Within r²SCAN+rVV10, monoclinic lead sulfide Pb6S5 (C2/m, #12) is found to have an elongation of the equilibrium shape of 1.06, a flatness of the equilibrium shape of 1.02, a share of the equilibrium shape on its main form of face of 38 %, a mean surface energy of the equilibrium shape of 0.36 J/m², a formation energy of a 5 nm particle of -0.428 eV per atom and a sphericity of the equilibrium shape of 0.90.
Within r²SCAN+U, Co2Ga4O9 (P-3c1) is found to have an elongation of the equilibrium shape of 1, a flatness of the equilibrium shape of 1.43, a share of the equilibrium shape on its main form of face of 35 %, a mean surface energy of the equilibrium shape of 1.60 J/m², a formation energy of a 5 nm particle of -1.693 eV per atom and a sphericity of the equilibrium shape of 0.91.
Within r²SCAN+rVV10, trigonal cesium nickel aluminum silicide Cs2NiAl4Si2 (P-3m1, #164) is found to have an elongation of the equilibrium shape of 1, a flatness of the equilibrium shape of 3.5, a share of the equilibrium shape on its main form of face of 64 %, a mean surface energy of the equilibrium shape of 0.31 J/m², a formation energy of a 5 nm particle of -0.066 eV per atom and a sphericity of the equilibrium shape of 0.69.
rhombohedral zirconium tantalum tin carbide ZrTa2SnC2 (R-3m, #166) was studied in r²SCAN, where its elongation of the equilibrium shape equals 1, its flatness of the equilibrium shape equals 4.31, its share of the equilibrium shape on its main form of face equals 70 %, its mean surface energy of the equilibrium shape equals 0.88 J/m², its formation energy of a 5 nm particle equals -0.496 eV per atom and its sphericity of the equilibrium shape equals 0.63.
Within r²SCAN, cubic C1 Ge2 Rh1 Ta3 (F-43m, #216) is found to have an elongation of the equilibrium shape of 1, a flatness of the equilibrium shape of 1, a mean surface energy of the equilibrium shape of 1.44 J/m² and a formation energy of a 5 nm particle of -0.172 eV per atom.
Within r²SCAN+rVV10, rhombohedral potassium tin antimonide KSn2Sb2 (R-3m, #166) (remark: with most of the surface rearranged) is found to have an elongation of the equilibrium shape of 1.22, a mean surface energy of the equilibrium shape of 0.43 J/m², a formation energy of a 5 nm particle of -0.144 eV per atom and a sphericity of the equilibrium shape of 0.94.
Within r²SCAN, tetragonal magnesium hafnium nitride MgHf4N5 (I4/m, #87) is found to have an elongation of the equilibrium shape of 1.02, a flatness of the equilibrium shape of 1, a mean surface energy of the equilibrium shape of 1.68 J/m², a formation energy of a 5 nm particle of -1.652 eV per atom and a sphericity of the equilibrium shape of 0.81.
Within r²SCAN+rVV10, trigonal magnesium indium telluride MgIn4Te4 (P-3m1, #164) is found to have an elongation of the equilibrium shape of 1, a flatness of the equilibrium shape of 1.06, a mean surface energy of the equilibrium shape of 0.39 J/m², a formation energy of a 5 nm particle of -0.383 eV per atom and a sphericity of the equilibrium shape of 0.92.
Within r²SCAN+rVV10, orthorhombic Cd1 Hg2 S1 Se2 (Cmc2_1, #36) is found to have an elongation of the equilibrium shape of 1.47, a flatness of the equilibrium shape of 1.14, a share of the equilibrium shape on its main form of face of 30 %, a mean surface energy of the equilibrium shape of 0.36 J/m², a formation energy of a 5 nm particle of -0.309 eV per atom and a sphericity of the equilibrium shape of 0.90.
Within r²SCAN+rVV10, monoclinic tin selenide Sn2Se3 (P2_1/m, #11) is found to have an elongation of the equilibrium shape of 1.79, a flatness of the equilibrium shape of 1.21, a share of the equilibrium shape on its main form of face of 33 %, a mean surface energy of the equilibrium shape of 0.25 J/m², a formation energy of a 5 nm particle of -0.364 eV per atom and a sphericity of the equilibrium shape of 0.83.
rhombohedral silver tin fluoride Ag6SnF12 (R-3, #148) was studied in r²SCAN, where its elongation of the equilibrium shape equals 1, its flatness of the equilibrium shape equals 1.15, its mean surface energy of the equilibrium shape equals 0.26 J/m² and its formation energy of a 5 nm particle equals -1.614 eV per atom.
Within r²SCAN, monoclinic cesium strontium niobium oxide CsSr3Nb8O16 (Pm, #6) is found to have an elongation of the equilibrium shape of 1.02, a flatness of the equilibrium shape of 2.36, a share of the equilibrium shape on its main form of face of 53 %, a mean surface energy of the equilibrium shape of 0.94 J/m², a formation energy of a 5 nm particle of -2.657 eV per atom and a sphericity of the equilibrium shape of 0.79.
Within r²SCAN+rVV10, KNaSr3Ir8Si8 (Cmmm) is found to have an elongation of the equilibrium shape of 1, a flatness of the equilibrium shape of 7.4, a share of the equilibrium shape on its main form of face of 79 %, a mean surface energy of the equilibrium shape of 0.51 J/m², a formation energy of a 5 nm particle of -0.668 eV per atom and a sphericity of the equilibrium shape of 0.52.
fergusonite-type NdTaO4 was studied in r²SCAN, where its elongation of the equilibrium shape equals 1.13, its flatness of the equilibrium shape equals 1.35, its share of the equilibrium shape on its main form of face equals 29 %, its mean surface energy of the equilibrium shape equals 1.07 J/m², its formation energy of a 5 nm particle equals -3.388 eV per atom and its sphericity of the equilibrium shape equals 0.92.
Within r²SCAN, triclinic Ge1 O3 Sr1 (P-1, #2) is found to have an elongation of the equilibrium shape of 1.41, a flatness of the equilibrium shape of 1.56, a share of the equilibrium shape on its main form of face of 39 %, a mean surface energy of the equilibrium shape of 0.67 J/m², a formation energy of a 5 nm particle of -2.433 eV per atom and a sphericity of the equilibrium shape of 0.85.
rhombohedral sodium tin antimonide NaSn2Sb2 (R-3m, #166) was studied in r²SCAN+rVV10, where its elongation of the equilibrium shape equals 1, its flatness of the equilibrium shape equals 1.12, its share of the equilibrium shape on its main form of face equals 36 %, its mean surface energy of the equilibrium shape equals 0.47 J/m², its formation energy of a 5 nm particle equals -0.068 eV per atom and its sphericity of the equilibrium shape equals 0.94.
Within r²SCAN+rVV10, tetragonal lead neodymium telluride PbNd4Te3 (I4/mmm, #139) is found to have an elongation of the equilibrium shape of 1.02, a flatness of the equilibrium shape of 1, a share of the equilibrium shape on its main form of face of 59 %, a mean surface energy of the equilibrium shape of 0.65 J/m², a formation energy of a 5 nm particle of -1.337 eV per atom and a sphericity of the equilibrium shape of 0.82.
hexagonal cesium yttrium zirconium nitride CsY3Zr5N9 (P6_3mc, #186) was studied in r²SCAN+rVV10, where its elongation of the equilibrium shape equals 1, its share of the equilibrium shape on its main form of face equals 79 % and its mean surface energy of the equilibrium shape equals 0.78 J/m².
Within r²SCAN, rhombohedral C3 Hf3 N1 Zr1 (R3m, #160) is found to have an elongation of the equilibrium shape of 1, a flatness of the equilibrium shape of 1, a share of the equilibrium shape on its main form of face of 99 %, a mean surface energy of the equilibrium shape of 1.77 J/m², a formation energy of a 5 nm particle of -1.124 eV per atom and a sphericity of the equilibrium shape of 0.81.
Within r²SCAN, orthorhombic yttrium germanide Y2Ge5 (Pmmn, #59) (remark: with most of the surface rearranged) is found to have an elongation of the equilibrium shape of 1.25, a flatness of the equilibrium shape of 1.06, a share of the equilibrium shape on its main form of face of 37 %, a mean surface energy of the equilibrium shape of 0.91 J/m², a formation energy of a 5 nm particle of -0.399 eV per atom and a sphericity of the equilibrium shape of 0.94.
Within r²SCAN+rVV10, tetragonal B1 P1 Si2 (I-42d, #122) is found to have an elongation of the equilibrium shape of 1, a flatness of the equilibrium shape of 1, a mean surface energy of the equilibrium shape of 1.90 J/m², a formation energy of a 5 nm particle of 0.013 eV per atom and a sphericity of the equilibrium shape of 0.96.
trigonal cesium cerium oxide CsCe12O24 (P-3m1, #164) was studied in r²SCAN, where its elongation of the equilibrium shape equals 1, its flatness of the equilibrium shape equals 2.29, its share of the equilibrium shape on its main form of face equals 54 %, its mean surface energy of the equilibrium shape equals 0.59 J/m², its formation energy of a 5 nm particle equals -3.543 eV per atom and its sphericity of the equilibrium shape equals 0.76.
orthorhombic Bi4 Hf4 Li1 Re16 Ta14 (Amm2, #38) was studied in r²SCAN (remark: with most of the surface rearranged), where its elongation of the equilibrium shape equals 1, its flatness of the equilibrium shape equals 10.35, its share of the equilibrium shape on its main form of face equals 84 %, its mean surface energy of the equilibrium shape equals 0.57 J/m² and its sphericity of the equilibrium shape equals 0.43.
ThMn12-type YFe12 (I4/mmm) was studied in r²SCAN, where its elongation of the equilibrium shape equals 1, its flatness of the equilibrium shape equals 1.03, its share of the equilibrium shape on its main form of face equals 21 %, its mean surface energy of the equilibrium shape equals 2.10 J/m², its formation energy of a 5 nm particle equals 0.238 eV per atom and its sphericity of the equilibrium shape equals 0.98.